Computed values

transition-state theory on optB88-vdW//r²SCAN+rVV10 predicts that pentakis(dimethylamido)tantalum adsorbed on a full inhibitor layer of bis(dimethylamino)dimethylsilane (bound by SiMe2(NMe2)2 + H* → SiC4H12N* + C2H7N; 0.7 per nm²) on methylated amorphous SiO₂ with 2.8 Si-CH₃/nm² and 1.4 OH/nm² (model of SiOCH) (1.45 nm² surface unit cell, gas-phase pressure of 10 Pa) (remark: not checked against measurements; one patch of a glass that a learned potential made; the slab may have a lower form; with estimated vibrations) has a log10 of the equilibrium fractional coverage by the intact molecule, ignoring reactions (250 °C) of -6.7.
transition-state theory on rev-vdW-DF2//r²SCAN+rVV10 predicts that (cyclopentadienyl)tris(dimethylamido)hafnium adsorbed on a full inhibitor layer of diethyl sulfide (bound by Et2S → C2H5S* + C2H5*; 2.5 per nm²) on bare Ru(0001) surface (1.57 nm² surface unit cell, gas-phase pressure of 10 Pa) (remark: not checked against measurements; with estimated vibrations) has a log10 of the equilibrium fractional coverage by the intact molecule, ignoring reactions (250 °C) of -8.7.
transition-state theory on r²SCAN+rVV10 predicts that MoO2Cl2 adsorbed on a full inhibitor layer of hexafluoroacetylacetone (enol) (bound by Hhfac + NH2* → C5HO2F6* + NH3; 1.7 per nm²), less one molecule per cell, on amorphous Si₃N₄, surface groups: 4.3 NH₂/nm² + 4.3 NH/nm² (1.16 nm² surface unit cell, gas-phase pressure of 10 Pa) (remark: not checked against measurements; one patch of a glass that a learned potential made; the slab has a lower form; with estimated vibrations) has a log10 of the equilibrium fractional coverage by the intact molecule, ignoring reactions (400 °C) of -5.2.
transition-state theory on rev-vdW-DF2//r²SCAN+rVV10 predicts that Mo(CO)6 adsorbed on a full inhibitor layer of trimethylamine (bound by NMe3 → C3H8N* + ½ H2; 3.4 per nm²), less one molecule per cell, on bare W(110) surface (1.48 nm² surface unit cell, gas-phase pressure of 10 Pa) (remark: not checked against measurements; with estimated vibrations) has a log10 of the equilibrium fractional coverage by the intact molecule, ignoring reactions (250 °C) of -10.5.
transition-state theory on ωB97M-V//r²SCAN+rVV10 gives octylphosphonic acid adsorbed on amorphous Al2O3 with 7.2 OH per nm² (2.22 nm² cell, gas at 10 Pa) (remark: not checked against measurements; includes a surface proton's move; one patch of a glass that a learned potential made; the slab has a lower form) a log10 of the equilibrium fractional coverage by the intact molecule, ignoring reactions (250 °C) of 0.0.
transition-state theory on optB88-vdW//r²SCAN+rVV10 predicts that tricarbonyl(trimethylenemethane)ruthenium adsorbed on a full inhibitor layer of butylamine (bound by BuNH2 → C4H10N* + ½ H2; 6.1 per nm²), less one molecule per cell, on bare Cu(111) (1.48 nm² cell, gas at 10 Pa) (remark: not checked against measurements; with estimated vibrations) has a log10 of the equilibrium fractional coverage by the intact molecule, ignoring reactions (250 °C) of -7.7.
transition-state theory on r²SCAN+rVV10 predicts that tetrakis(dimethylamido)hafnium adsorbed on a full inhibitor layer of trichloro(propyl)silane (bound by Si(nPr)Cl3 + H* → SiC3H7Cl2* + HCl; 2.5 per nm²) on a-HfO₂ slab with 6.7 surface OH per nm² (1.19 nm² surface unit cell, gas-phase pressure of 10 Pa) (remark: not checked against measurements; one patch of a glass that a learned potential made; with estimated vibrations) has a log10 of the equilibrium fractional coverage by the intact molecule, ignoring reactions (250 °C) of -7.4.
transition-state theory on r²SCAN+rVV10 predicts that bis(acetylacetonato)dioxomolybdenum adsorbed on a full inhibitor layer of butanethiol (bound by BuSH → C4H9S* + ½ H2; 5.9 per nm²) on bare Mo(110) surface (1.54 nm² surface unit cell, gas-phase pressure of 10 Pa) (remark: not checked against measurements; with estimated vibrations) has a log10 of the equilibrium fractional coverage by the intact molecule, ignoring reactions (250 °C) of -7.7.